First-principles data

* Ba2SrTi3O9 (Amm2): WC (remark: doubtful: it includes the strain energy of another functional's geometry) formation energy from the elements -3.47 eV per atom
* GaIn2P2As (P3m1): DFT-PBE formation energy from the elements -0.29 eV per atom
* Tl2BiSbTe4 (C2/m): DFT-PBEsol (remark: doubtful: it includes the strain energy of another functional's geometry) formation energy from the elements -0.22 eV per atom
* Mn3AgN (P-4m2): DFT (LDA) (remark: doubtful: it includes the strain energy of another functional's geometry) formation energy from the elements -0.30 eV per atom
* PtPbSeTe (P4/mmm): SCAN (remark: doubtful: it includes the strain energy of another functional's geometry) formation energy from the elements -0.10 eV per atom
* ZrMoSe3Te (P3m1): MACE-MPA-0 (machine-learned potential) (remark: doubtful: it includes the strain energy of another functional's geometry) formation energy from the elements -0.76 eV per atom
* SrZrO2 (R3m): DFT-PBEsol formation energy from the elements -2.50 eV per atom
* vanadium-gallium (P63/mmc): DFT-PBE formation energy from the elements -0.09 eV per atom
* Cd2SeTe (P-4m2): DFT-PBE (remark: doubtful: it includes the strain energy of another functional's geometry) formation energy from the elements -0.59 eV per atom
* TaNbW2O8 (Cmmm): DFT-PBE (remark: doubtful: it includes the strain energy of another functional's geometry) formation energy from the elements -2.22 eV per atom
* CdI2-type titanium(IV) telluride: SevenNet-0 (machine-learned potential) (remark: doubtful: it includes the strain energy of another functional's geometry) formation energy from the elements -0.72 eV per atom [expt.: formation enthalpy -50.9 kcal/mol]
* AuSbTe2 (R3m): DFT-PBEsol formation energy from the elements -0.07 eV per atom
* Au6CSi2 (P-62m): DFT-PBEsol formation energy from the elements 0.55 eV per atom
* MgGe2PbO5 (P3m1): DFT (LDA) (remark: doubtful: it includes the strain energy of another functional's geometry) formation energy from the elements -1.33 eV per atom
* Pb2TiSnO6 (P4/mmm): DFT-PBEsol formation energy from the elements -1.93 eV per atom
* Al3As2Sb (Cm): DFT-r2SCAN formation energy from the elements -0.48 eV per atom
* IrNi2GeSi2 (Pm): PET-OMat-S (machine-learned potential) formation energy from the elements -0.38 eV per atom
* AuCuSn2 (P-31m): DFT-PBEsol formation energy from the elements -0.14 eV per atom
* PbSi3C3Sn (P3m1): rev-vdW-DF2 formation energy from the elements -0.02 eV per atom
* La2Pd3IrGa4 (P4mm): PET-MAD-S 1.6 (machine-learned potential) formation energy from the elements -0.88 eV per atom
* CdMgSSe (P3m1): PBE+D3(BJ) formation energy from the elements -0.98 eV per atom
* SnGeO2 (P4/nmm): DFT (LDA) formation energy from the elements -1.44 eV per atom
* Ga4P3Sb (R3m): DFT-PBE (remark: doubtful: it includes the strain energy of another functional's geometry) formation energy from the elements -0.29 eV per atom
* Sr2HfZrO6 (P4/mmm): DFT-PBE formation energy from the elements -3.32 eV per atom
* K3SbS4 (I-43m): DFT-PBEsol formation energy from the elements -0.89 eV per atom
* GeSi5N8 (Pm): DFT (LDA) (remark: doubtful: it includes the strain energy of another functional's geometry) formation energy from the elements -1.29 eV per atom
* Al6PAs3Sb2 (P3m1): DFT-PBE formation energy from the elements -0.35 eV per atom
* Ce2TiAlO6 (P4/mmm): SevenNet-l3i5 (machine-learned potential) formation energy from the elements -3.14 eV per atom
* In2BP2As (P-3m1): DFT (LDA) formation energy from the elements 0.32 eV per atom
* Ca3ZnSe4 (Pm-3m): DFT-r2SCAN formation energy from the elements -1.79 eV per atom
* GaAlTe3 (Imma): optB88-vdW formation energy from the elements -0.24 eV per atom
* Bi2TlAlO6 (P4/mmm): LAK (remark: doubtful: it includes the strain energy of another functional's geometry) formation energy from the elements -1.21 eV per atom